DFT results

Calculations on titanium diffusing by the vacancy mechanism in ditungsten carbide (space group P-31m, no. 162) (W-site substitutional–vacancy pair, vacancy also on the W site) with RPBE on r²SCAN geometries (remark: not checked against measurements; activation energies built on it missed their lab check) yield a diffusion barrier along [001] of 3.03 eV, an upper bound on the 3D migration barrier of 3.16 eV and a maximum saddle-point energy of the dopant-moving jumps, with the lowest dopant–vacancy pair as zero of 2.11 eV. Calculations on nickel diffusing by the vacancy mechanism in copper dialuminide (space group I4/mcm, no. 140) (Al-site substitutional–vacancy pair, vacancy also on the Al site) with optB86b-vdW on r²SCAN geometries (remark: not checked against measurements; activation energies built on it missed their lab check) yield a migration barrier within the (001) plane of 0.85 eV, an upper bound on the 3D migration barrier of 0.88 eV and a maximum saddle-point energy of the dopant-moving jumps, with the lowest dopant–vacancy pair as zero of 0.85 eV. Calculations on Mo_i diffusion in ditantalum nitride (space group P-31m, no. 162) with HSE06 on r²SCAN geometries (remark: not checked against measurements; a lower, disordered structure isn't counted; a hybrid on so coarse a k-mesh is unreliable in a metal) yield a migration barrier within the (001) plane of 1.01 eV. With HSE06 on r²SCAN geometries, we obtain for W migration by the vacancy mechanism in NbN (space group P-6m2) (on Nb's site, paired with a vacancy of Nb) (remark: not checked against measurements; a hybrid on so coarse a k-mesh is unreliable in a metal; activation energies built on it missed their lab check) a diffusion barrier along [001] of 3.34 eV. With GGA-PBEsol, we obtain for N_i diffusion in zinc blende gallium phosphide (path: the lowest for long-range travel, charge -1) (remark: not checked against measurements) a migration barrier of 1.64 eV, a ΔVm (> 0 if the migration barrier rises under compression) of 1.5 Å³, a minimum ∂Em/∂ε_biax over orientations, (001) plane, tensile strain positive of -29 meV/%, a rate of change of the diffusion barrier with equibiaxial tensile strain in the (001) plane, highest value over orientations of 32 meV/%, a (∂Em/∂ε)_min over orientations, uniaxial stress along [110], tension positive of -23 meV/% and an upper limit over orientations of the slope of hopping barrier versus tensile strain, uniaxial loading along [110] of 54 meV/%. With r²SCAN, we obtain for Cr_i diffusion in α-quartz silica (space group P3_221, no. 154) (path: the lowest for long-range travel along one line, charge 0) (remark: not checked against measurements) a migration barrier of 0.92 eV. With HSE, we obtain for B migration by the interstitial mechanism in wurtzite GaN (space group P63mc) (path: the lowest for long-range travel within one plane, charge +1) (remark: not checked against measurements) a migration barrier of 1.35 eV. With r²SCAN, we obtain for Ag migration by the interstitial mechanism in Ta2C (space group P-3m1) (remark: not checked against measurements; a lower, disordered structure isn't counted) a migration barrier within the (001) plane of 2.74 eV, an upper bound on the 3D migration barrier of 3.49 eV and a solution energy at the highest saddle point, relative to bulk Ag of 11.21 eV. With r²SCAN, we obtain for the Al adatom on the Al/Rh-terminated (211) surface of CsCl-type RhAl (ideal, unreconstructed surface) (remark: this method missed its lab check on pure metals' adatoms; this ideal face wouldn't be stable in equilibrium) an activation energy for migration along [01-1] of 1.40 eV and a diffusion barrier Em perpendicular to [01-1] of 1.46 eV. Calculations on ruthenium diffusing by the vacancy mechanism in titanium nitride (space group Fm-3m, no. 225) (Ti-site substitutional–vacancy pair, vacancy also on the Ti site) with RPBE on r²SCAN geometries (remark: not checked against measurements; activation energies built on it missed their lab check) yield an activation energy for migration in three dimensions of 3.28 eV and a maximum saddle-point energy of the dopant-moving jumps, with the lowest dopant–vacancy pair as zero of 2.74 eV. Calculations on Cu migration by the vacancy mechanism in IrO2 (space group P42/mnm) (on Ir's site, paired with a vacancy of Ir) with HSE06 on r²SCAN geometries (remark: not checked against measurements; a structure wasn't relaxed in its final electronic state; a hybrid on so coarse a k-mesh is unreliable in a metal; activation energies built on it missed their lab check) yield a diffusion barrier along [001] of 4.94 eV. Calculations on titanium diffusing by the vacancy mechanism in molybdenum mononitride (space group Pnma, no. 62) (on the Mo site, paired with a V_Mo, axes b < c < a) with optB86b-vdW on r²SCAN geometries (remark: not checked against measurements; the perfect host can distort, which makes this less sure; activation energies built on it missed their lab check) yield a migration barrier within the (100) plane of 2.96 eV, an upper bound on the 3D migration barrier of 3.28 eV and a maximum saddle-point energy of the dopant-moving jumps, with the lowest dopant–vacancy pair as zero of 2.52 eV.